DFT results

clean (111) surface of copper, surface Cu atom (bonded to 9 Cu, and to Sn of the adsorbate; 0.1 Å below the adsorbate-free surface's top heavy atom) beside reacted SnBr4 (split into Br2Sn (on Cu) and 2 × Br (on Cu)), adsorbed at an areal density of 1.14/nm² | PBEsol ΔSCF on r²SCAN+rVV10 geometries (remark: its lab check passed, but had no case like this; other products may be lower) | core-level Cu 2p3/2 binding energy (from the Fermi level, calibrated to one measured line) 933.01 eV | core-level Cu 2p3/2 binding-energy shift (relative to the substrate's own line) 0.20 eV